β-ZrF4(-111) surface, ligand transfer F* + SOCl2 → Cl* + SOFCl, which hands Cl to a top Zr atom (originally bonded to 6 F), cell area 1.80 nm² by transition-state theory on r2SCAN+rVV10 (remark: this method missed its lab check on barriers; the barrier may be largely the molecule's release from another site) → common logarithm of the reaction frequency per free site in s⁻¹ at 150 °C, gas supplied at 1 Torr -9.2, common logarithm of the reaction frequency per free site in s⁻¹ at 250 °C, gas supplied at 1 Torr -7.4, common logarithm of the reaction frequency per free site in s⁻¹ at 350 °C, gas supplied at 1 Torr -6.2, log10(k/s⁻¹) from the adsorbed state at 150 °C -4.8, log10(k/s⁻¹) from the adsorbed state at 250 °C -1.5, log10(k/s⁻¹) from the adsorbed state at 350 °C 0.6
amorphous In-Ga-O with In:Ga = 1:2, O atom (bonded to 2 In and 2 Ga; 2.43 Å from the defect) at an O vacancy holding one H (charge +1; as H on metal; the missing O was bonded to 3 In and 1 Ga; nearest metals Ga at 1.9 Å, In at 2.1 Å, In at 2.3 Å, In at 2.7 Å and In at 3.6 Å) by r2SCAN meta-GGA (remark: not checked against measurements; a learned potential made the glass; without the cell's charged background, about 0.2 eV higher per unit of positive charge; with the core hole its sign may differ) → initial-state O 1s core-level shift (CLS) from the mean O binding energy in the defect-free film 0.64 eV, O 1s BE shift (initial state only, same atom, defective minus pristine) 0.27 eV
H2O* → OH* + H* on Rh(211) precovered with 1.7 hfac nm⁻², 1.78 nm² cell, hfac: hexafluoroacetylacetonate by rev-vdW-DF2 (remark: this method missed its lab check on clean surfaces' barriers; the layer has a lower arrangement that the search missed; counts from the reactant's rearranged layer; the search may have missed a lower arrangement of the layer) → transition-state energy relative to the separately adsorbed products 1.17 eV
AlMo3 in Pm-3n, vacancy-assisted Zr migration, at a Mo lattice site with a paired Mo vacancy, rich limits bounded by the pure elements or by spontaneously forming vacancies, no competing compounds included by PBEsol on r2SCAN geometries (remark: the same calculation in r2SCAN missed its lab check; an upper bound; diffusion in real samples may be far faster) → diffusion activation energy at the equilibrium vacancy concentration under Mo-rich conditions 6.65 eV, diffusion activation energy at the equilibrium vacancy concentration under Al-rich conditions 6.33 eV
the transition state of the gas-phase ligand exchange Ir(acac)(CO)2 + TiCl4 → IrCl(CO)2 + Ti(acac)Cl3, singlet path, step 2 of 2; acac: acetylacetonate by ωB97X-D3(BJ) → r_Ir–O (bond cleaved in the reaction) 2.28 Å, Mayer bond order of the reaction's scissile Ir–O bond 0.11, r_Ti–Cl (bond cleaved in the reaction) 2.46 Å, Mayer bond order of the reaction's scissile Ti–Cl bond 0.66, Ir–Cl distance (bond formed in the reaction) 2.39 Å, Ir-Cl MBO (bond formed on reaction) 0.47
α-cristobalite SiO2(101) slab bearing 4.9 single silanols (≡Si-OH) per square nanometer of surface, band of the symmetric Mo-Cl stretch of Cl bonded to Mo (one mode per cell) at the reacting site before the step O-MoCl4* + BEt3 → O-MoEtCl3* + BEt2Cl (earlier: MoCl5 binds at O-H and loses Cl as HCl), simulation cell of 1.6 nm² by r2SCAN+rVV10 → average bond length for the stretching mode 2.256 Å, Cartesian force constant of the bonded pair projected onto the bond axis 13.9 eV/Å²
Y2O3 (bixbyite), (111) surface, no adsorbates, reaction Y(OCH3)* + CH3OH(g) → Y(OCH3)2* + H* (on O) at a top Y atom (originally bonded to 5 O), cell area 1.94 nm² by rev-vdW-DF2//r2SCAN+rVV10 (remark: not checked against measurements; a state may be metastable) → ΔE of ligand uptake -1.60 eV
O vacancy near the HfO2/SiO2/Si0.75Ge0.25(001) interface (Si0.75Ge0.25 strained to Si), 0.3 Å into the Si0.75Ge0.25 from interface 1, the upper (001) face of Si0.75Ge0.25 against SiO2, total charge 0, reaction: Si-Si + H2S → Si-SH + H-Si by HSE06 hybrid DFT (remark: one path at one site in one model; an end point may not be fully relaxed; more than one step, with one saddle converged; not checked against measurements) → apparent activation energy relative to the separated neutral site and gas-phase H2S 1.29 eV
an extra Mg atom in amorphous silicon oxycarbide with 9% C and no H, charge +2, Fermi level at mid-gap, mean over cells' lowest sites by DD-PBE0 on r2SCAN geometries (remark: not checked against measurements; the glass is a bond-switching model) → dissolution energy with respect to a free Mg atom -2.00 eV
C in Fd-3m, Ge_C-V_C complex, -1 charge state, S = 1/2, approximate C2h symmetry by PBEsol on HSE06 geometries (remark: not a gapped ground state in this method) → summed spin population Σρ(C) 0.98 electrons, summed spin population Σρ(Ge) 0.02 electrons
TeO2 in non-crystalline form, reaction Te-O + H2O → Te-OH + H-O of one molecule with one Te-O bond, one representative site, d(Te–O) = 2.02 Å, ∠Te–O–Te = 119°, attacked Te bound to 4 O, leaving O to 2 Te by r2SCAN on r2SCAN+rVV10 geometries (remark: barely checked against measurements; a learned potential made the glass; probably about 0.2 eV too low, to judge by coupled cluster on molecules; the attacked bond doesn't fully break) → saddle-point energy (isolated molecule + pristine glass taken as zero) 1.10 eV, barrier height from the molecule's lowest-energy configuration adjacent to the bond 0.84 eV
Al on Hf's site in a stack of monoclinic HfO2(010) between TiN(001) electrodes with 3.7 more O per nm², 8.4 Å from the electrode's outer plane at interface 1, in the monoclinic HfO2, at a site bonded to 7 O, 9.4×10¹³ per cm² by HSE06 hybrid DFT (remark: one site in one model; a hybrid's energy for a metal is a doubtful reference; not checked against measurements) → defect formation energy, Fermi level at that of the electrode, fcc Al and hcp Hf references 2.62 eV
beta-Si3N4, O_i-O_i complex, net spin moment: 1 μB for charge -1, 0 μB for charge -2 by r2SCAN + one-dimensional multiphonon theory with HSE06 coupling (remark: such values missed their lab check badly, and real capture can be far faster) → σ_n (direct multiphonon, 300 K, q = -1) 4.8e-23 cm²
a single Re adatom on monolayer MoS2 by rev-vdW-DF2 (remark: the same calculation in r2SCAN+rVV10 missed its lab check on barriers; the adatom is metastable, as it's lower once it enters or rearranges the surface; it may sink or react before it hops; assumes that the spin changes freely along the path) → E_d (hopping, easiest direction) 1.619 eV, adatom migration barrier for hopping in the second most favourable direction 1.619 eV
MgAl2O4 in non-crystalline form, one Ne atom, at one cell's bottleneck, in a ring of 5 Al and 5 O atoms, centred 1.16 Å from the nearest atom of the undisturbed glass, closest contact Ne to Al 2.15 Å by r2SCAN on r2SCAN+rVV10 geometries (remark: not checked against measurements; a learned potential made the glass; bonds of the glass change) → percolation barrier for permeation through the glass, measured from the free gas 2.97 eV, diffusion activation energy E_D (maximum along the most favourable pathway through the glass, measured from the most stable site) 2.45 eV
bixbyite-phase In2O3(111) after hydroxylation, with 3.4 OH/nm² in bridging positions, O atom (in CH4InO; bonded to H and In; accepting an H bond from O) of the adsorbed product of the step O-InMe2* + H2O → O-InMe(OH)* + CH4 (earlier: InMe3 binds at O-H and loses Me as CH4), adsorbed at an areal density of 0.56/nm² by r2SCAN ΔSCF on r2SCAN+rVV10 geometries (remark: not checked against measurements; the product may have lower forms) → E_B(O 1s) − E_B(O 1s of O bonded to 2 H in gas-phase H2O) -4.06 eV, O 1s initial-state shift vs. O bound to 2 H in H2O(g) -1.01 eV, final-state contribution to the O 1s core-level shift relative to O bonded to 2 H in gas-phase H2O -3.05 eV
amorphous Ga-Zn-O with Ga:Zn = 1:2, O atom (of a hydroxyl; neighbours Ga at 1.88 Å (which has 4 O), Zn at 1.99 Å (4 O); H at 0.989 Å; 0.99 Å from the defect) at interstitial H (charge +1; as a hydroxyl; nearest metals Ga at 2.4 Å, Zn at 2.4 Å, Zn at 2.4 Å, Zn at 2.7 Å and Zn at 2.9 Å), broadened by 1 eV, energy scale aligned to the experimental peak of ZnO by r2SCAN with a full core hole (remark: not checked against measurements; a learned potential made the glass; includes a lasting rearrangement of the glass) → absorption cross-section at the only O K-edge peak 1.92 Mb
non-crystalline In–Ga–Zn oxide with [In]:[Ga]:[Zn] = 3:1:1, O atom (bonded to 4 In; to 3 In without the defect; 2.93 Å from the defect) at an O vacancy (charge +2; the missing O was bonded to 2 In and 2 Zn; nearest metals In at 2.0 Å, In at 2.2 Å, Zn at 2.6 Å, Zn at 2.9 Å and Zn at 3.1 Å) by LAK on r2SCAN geometries (remark: such values missed their lab check; a learned potential made the glass; includes a lasting rearrangement of the glass) → ¹⁷O quadrupole coupling constant (C_Q) 3.55 MHz
the second transition state in the aqueous cleavage of the Si-C bond of SiF3-CH2OH (a cluster model of a low-k film, as made or after a plasma) by HF2⁻, 3 further explicit waters, etchant at 1 mol/L, associative path; at this point: Si-F forms and H transfer by B3LYP-D4/C-PCM → interatomic distance r(Si-C) for the bond to the departing group 1.914 Å, magnitude of the unstable-mode frequency 134 1/cm, bond-forming Si–F distance 2.361 Å, entering group–reaction centre–leaving group angle 83 °
additional antimony atom in the amorphous Cu50Zr50 matrix, largest-void insertion with ionic relaxation, mean of the per-site values by r2SCAN meta-GGA (remark: this method missed its lab check; a learned potential made the glass; other atoms move most in some hops; single hops understate the barrier to diffusion) → lowest barrier for a single hop 0.98 eV
wurtzite GaN in P63mc, Fe_Ga-Sc_Ga complex, charge 0, spin 5/2, about C1 symmetry, nucleus: Ga with 4 N at 1.93 to 1.96 Å, 3.24 Å from the atom with the most spin by DD-PBE0 on HSE06 geometries (remark: the isotropic part lacks core polarization) → ⁶⁹Ga isotropic hyperfine coupling 8.38 MHz, axial hyperfine coupling constant b of ⁶⁹Ga (with A∥ = a + 2b) 1.03 MHz
SiCl4 adsorbed on Ru/Si-terminated CsCl-type RuSi(110) precovered with 6.2 Cl per nm², A = 0.97 nm² by rev-vdW-DF2 → Cl–Si bond distance in the adsorbate 2.04 Å
SiO2 on Si(001), O atom (bonded to 2 Si at 1.64 to 1.65 Å with an angle of 153°; 3.9 Å from the defect's centre; 0.3 Å into the Si from the interface) at a Si dangling bond (backed by three Si, a model of the Pb1 centre) with added S (charge 0; spin moment 1 μB; 0.3 Å into the Si from the interface) in a stack by r2SCAN ΔSCF on HSE06 geometries (remark: atoms' shifts narrowly missed their lab check; one small model of the interface; the mean of any spin-split line) → ΔBE (O 1s, same atom, with defect minus without) -0.08 eV
bare monoclinic HfO2(-111), surface Hf atom (bonded to 6 O, and to Cl of the adsorbate; 1.4 Å below the adsorbate-free surface's top heavy atom; Hf-O 2.10 to 2.19 Å, Hf-adsorbate Cl 2.67 Å) beside the adsorbed product of the step SiCl3* → SiCl2* + Cl* (earlier: Si2Cl6 dissociates at its bond to SiCl3; SiCl3 = trichlorosilyl), coverage 0.76 per nm² by r2SCAN ΔSCF on r2SCAN+rVV10 geometries (remark: its lab check passed, but had no case like this; its calibration, in a metal, may not carry over; the product may have lower forms; less sure for a transition metal in a compound) → Hf 4f7/2 binding energy (referenced to the vacuum level of the adsorbate-free surface, calibrated to one measured line) 22.04 eV